| Formula | Symmetry | Theory | Calculated band gap [eV] |
|---|---|---|---|
| Ba2CsP2Rb | P-4m2, no. 115 | WC | 0.71 |
| Ru3Cu2Si5 | R-3m | N12 | 0.00 |